Formula & Symmetry & Case & Functional & Remark & Result \\
\hline
double perovskite Ca$_2$CoTeO$_6$ & - & Sr$_\text{Ca}$, 1 in 8 & DFT-r2SCAN & - & substitutional energy 0.3 eV \\
triclinic ordered In$_{0.5}$Al$_{0.5}$Se & No. 2 & - & TM & doubtful: it includes the strain energy of another functional's geometry & enthalpy of formation -0.6 eV atom⁻¹ \\
orthorhombic RuIrO$_4$ & No. 65 & neutral Ru$_\text{Ir}$, 24-atom cell, from the pure elements & LAK & doubtful: it includes the strain energy of another functional's geometry & defect formation energy -0.9 eV \\
monoclinic Ag$_2$ZnSiO$_4$ & No. 7 & Be$_\text{Zn}$, 1 in 4 & MACE-MPA-0 (machine-learned potential) & - & substitutional energy -2.3 eV \\
monoclinic K$_2$PbSn$_2$Se$_4$ & No. 12 & - & DFT-PBEsol & doubtful & effective mass of electrons 0.26 m_e \\
orthorhombic KPdH & No. 63 & (100) slab, 10.9 Å film & r2SCAN+SOC & doubtful: it includes the strain energy of another functional's geometry & γ$_{surf}$ 0.3 J/m² \\
CaMnCl4 & P2/m & sheet, 2 layers & optB86b-vdW+U & - & largest on-site spin moment 4.604 μ_B \\
cubic CaSiO3 perovskite & Pm-3m & Sr substituting for Ca, 25% Sr & DD-RSH-CAM & - & calculated width of the largest electronic gap close to E$_F$ 7.352 eV; calculated E$_{gap}$ (HOMO-LUMO) 7.352 eV \\